Computed values

compound & system & theory & remark & min eig(P_ij), elastic dipole tensor, q = +2, E_F − E_VBM = 0 (positive for expansion) [eV] & P_2 (principal elastic dipole components ordered P_1 ≤ P_2 ≤ P_3, positive = expansive), q = +2, E_F = E_VBM [eV] & maximum eigenvalue of the elastic dipole tensor P_ij for q = +2 and E_F = E_VBM (positive = expansive) [eV] \\
\hline
4H-SiC & interstitial carbon neighboring titanium replacing silicon, charge-state-specific ground-state geometry & DD-r2SCAN & not checked against measurements & 1.0 & 28.3 & 35.1 \\